First-principles data

zinc blende SiGe, nearest-neighbor C_{Si}–V_{Si} pair, an ordered alloy, charge -1, spin 1/2, about Cs symmetry, nucleus: Ge with 1 C at 2.09 Å and 2 Si at 2.50 to 2.51 Å, 3.53 Å from the atom with the most spin; r²SCAN on HSE06 geometries (remark: the ground state is unsure; may be spin-contaminated; rough, as it's sensitive to the k-mesh; the isotropic part lacks core polarization); isotropic ⁷³Ge hyperfine constant: 95.5 MHz; uniaxial part (A∥ − A_iso)/2 of the Ge-73 hyperfine tensor: 8.11 MHz
rutile germania, point defect N_{O}, charge +2, spin 1/2, about C1 symmetry, nucleus: Ge with 5 O at 1.76 to 2.18 Å and 1 N at 1.86 Å, 1.86 Å from the atom with the most spin; DD-PBE0 on HSE06 geometries (remark: this charge is never the stable one; the isotropic part lacks core polarization); isotropic ⁷³Ge hyperfine constant: 15.1 MHz; uniaxial part (A∥ − A_iso)/2 of the Ge-73 hyperfine tensor: 0.15 MHz